DFT results

clean Ru(0001), ordered monolayer of the thiol C8H18S (R-SH → RS* + ½ H2, R = octyl), coverage 3.97 molecules nm⁻², 1 per surface cell / optB88-vdW on rev-vdW-DF2 geometries (remark: not checked against measurements; noisy by about 0.05 eV) / work function of the unfunctionalized surface 5.32 eV
bare Mo(110), ordered monolayer of the carboxylic acid C5H10O2 (R-COOH → RCOO* + ½ H2, R = butyl), 4.09 molecules per nm², 2 per cell / optB88-vdW on rev-vdW-DF2 geometries (remark: not checked against measurements; noisy by about 0.05 eV) / work function of the unfunctionalized surface 4.85 eV
clean Ta(110), ordered monolayer of the phosphonic acid C12H27O3P (R-PO(OH)2 → RPO3H* + ½ H2, R = dodecyl), coverage 5.21 molecules nm⁻², 2 per surface cell / optB88-vdW on rev-vdW-DF2 geometries (remark: not checked against measurements; noisy by about 0.05 eV) / work function of the unfunctionalized surface 4.99 eV
clean Cu(111), ordered monolayer of the thiol C11H25NS (R-SH → RS* + ½ H2, R = 11-aminoundecyl), coverage 3.64 molecules nm⁻², 1 per surface cell / r²SCAN+rVV10 on rev-vdW-DF2 geometries (remark: not checked against measurements) / work function of the unfunctionalized surface 4.95 eV
bare Co(0001), ordered monolayer of the phosphonic acid C6H7O3P (R-PO(OH)2 → RPO3* + H2, R = phenyl), 3.81 molecules per nm², 2 per cell / optB88-vdW on rev-vdW-DF2 geometries (remark: not checked against measurements; noisy by about 0.05 eV) / work function of the unfunctionalized surface 5.24 eV
clean Ag(111), ordered monolayer of the thiol C6H5F9S (R-SH → RS* + ½ H2, R = 1H,1H,2H,2H-perfluorohexyl), coverage 2.32 molecules nm⁻², 1 per surface cell / r²SCAN+rVV10 on rev-vdW-DF2 geometries (remark: not checked against measurements) / work function of the unfunctionalized surface 4.53 eV
clean Ir(111), ordered monolayer of the carboxylic acid C19H38O2 (R-COOH → RCOO* + ½ H2, R = octadecyl), coverage 3.93 molecules nm⁻², 1 per surface cell / r²SCAN+rVV10 on rev-vdW-DF2 geometries (remark: not checked against measurements) / work function of the unfunctionalized surface 5.64 eV
adsorbate-free TiN(100), ordered monolayer of the sulfonic acid C12H26O3S (R-SO3H → RSO3* + ½ H2, R = dodecyl), coverage 4.48 molecules nm⁻², 2 per surface cell / optB88-vdW on rev-vdW-DF2 geometries (remark: not checked against measurements; noisy by about 0.05 eV) / work function of the unfunctionalized surface 3.18 eV
clean W(110), ordered monolayer of the phosphonic acid C12H27O3P (R-PO(OH)2 → RPO3* + H2, R = dodecyl), coverage 4.72 molecules nm⁻², 1 per surface cell / optB88-vdW on rev-vdW-DF2 geometries (remark: not checked against measurements; noisy by about 0.05 eV) / work function of the unfunctionalized surface 5.07 eV
bare Rh(111), ordered monolayer of the thiol C8H18S (R-SH → RS* + ½ H2, R = octyl), 4.6 molecules per nm², 2 per cell / optB88-vdW on rev-vdW-DF2 geometries (remark: not checked against measurements; noisy by about 0.05 eV) / work function of the unfunctionalized surface 5.46 eV